Computed values

According to r²SCAN+rVV10, the ZrO2(001) (tetragonal zirconia type)/Au(001) interface has a spacing of 2.24 Å.
At the r²SCAN+rVV10 level, tetragonal Mo2N(001) on hexagonal MoTe2(0001) shows a shortest distance across of 2.81 Å and an interface dipole of -0.422 eV.
According to r²SCAN+rVV10, cubic GaSb(111)A on rhombohedral Bi2Se3(0001) has a work of separation of 0.495 J/m², a shortest distance across of 2.62 Å and an interface dipole of -0.679 eV.
At the r²SCAN+rVV10 with HSE06 band edges level, the cubic KMgF3(100)/trigonal MgAl2C2(0001) interface shows a valence offset (film less substrate) of -6.44 eV and a conduction offset (film less substrate) of 0.834 eV.
According to r²SCAN+rVV10, Nb3N2 [P6_3/mmc, hexagonal] has a formation energy of -1.06 eV per atom.
At the r²SCAN+rVV10 level, SiO2(001) (P4_12_12) on tetragonal HfO2(001) shows a work of separation of 3.06 J/m², a shortest distance across of 1.64 Å and an interface dipole of 1.27 eV.
According to r²SCAN with HSE06 band edges, the interface between C49-TiSi2 and GaAs(100) (remark: this method failed a lab check: a barrier's change between two contacts on one III–V crystal; this method failed a lab check: a barrier's change between two nitrides or other such compounds on Si or Ge) has an electron barrier of 0.819 eV and a hole barrier of 0.407 eV.
According to HSE06 + spin-orbit coupling, the interface of SiGe (Ge fraction 0.1875) with Si0.0625Ge0.90625Sn0.03125, strained to Si0.5Ge0.5 (110) has an electron barrier from the first layer into the second of 0.236 eV, a hole barrier from the first layer into the second of -0.731 eV, a computed first layer's gap of 0.988 eV and a computed second layer's gap of 0.493 eV.